First-principles data

SevenNet-0 (machine-learned potential) run on Bi3YLu2O9 (P31m) (remark: doubtful: the cell and its end members may not have kept one structure) finished: ΔE_mix vs. P3m1 BiYO3 and P3m1 BiLuO3 = 0.350 meV per atom